Computed values

According to hybrid DFT (HSE06), Ge on In's site in zinc-blende InP [F-43m] (charge +1) has an isotropic on-site force constant of Ge of 11.7 eV/Å².
At the hybrid DFT (HSE06) level, a Ge_C center in 4H-CSi [P6_3mc, no. 186] (4H host, spin-1/2 defect on the hexagonal carbon lattice site, net charge +1) (remark: rough, as its electronic state depends on the k-points; the force constants are rough; one k-point may split these falsely by several percent) shows an on-site force constant of Ge along the softest direction of 17.4 eV/Å², an on-site force constant of Ge along the intermediate principal axis of 23.6 eV/Å² and an on-site IFC of Ge (stiffest axis) of 26.6 eV/Å².
At the DFT-PBEsol level, a Ge_C center in C [Fd-3m, no. 227] (charge state q = 0) shows an isotropic on-site force constant of Ge of 51.7 eV/Å².